## KTlCu2Cl4 in I222
GGA-PBEsol results
computed E_gap: 2.54 eV